r2SCAN meta-GGA run on BaTa2O6 in P4/m, #83 finished: magnetic moment per atom = 0.00 μB/atom
r2SCAN meta-GGA run on (111)-oriented PdPt5 surface in Cmmm, #65 finished: specific surface energy = 1.90 J m⁻²